Simulation summary

Crystal & Case & Method & Remark & Energy relative to AbBcA BaCcB stacking [meV per unit cell] & Interlayer spacing between the facing atomic planes [Å] & Electrostatic potential step (vacuum above minus below) [mV] \\
\hline
bilayer of α-In2Se3-type In2S3 (fourfold side up) on α-In2Se3-type In2S3 (fourfold side down) with its upper layer shifted 1/6 of the cell's long diagonal from AbBcA AcBbA stacking & at +4% biaxial strain, sites lettered from the bottom, anions in capitals, AbBcA BaCcB is at 1/3 & r²SCAN+rVV10 & not checked against measurements & 75.23 & 3.295 & -1.2 \\